Calculated properties

- bcc W Σ3[1-10](55-1)/(117) ATGB: r²SCAN (remark: not checked against measurements) work of separation relative to the crystal's relaxed free surfaces 5.87 J/m², perfect-crystal cleavage energy for the planes of the boundary 7.91 J/m²